Computed values

| Compound | Space group | Functional | Theoretical least direct gap [eV] |
|---|---|---|---|
| cubic Ga1 Li1 Ni1 Ti1 | F-43m | HSE06 | 1.59 |
| tetragonal La1 Mo1 O6 Sb1 | P-42_1m | HSE06 | 4.24 |
| monoclinic Mo2 Nb2 O11 | C2 | r2SCAN+rVV10 | 2.53 |
| monoclinic Mg1 N3 Sb1 Zn1 | Cm | HSE06 | 1.55 |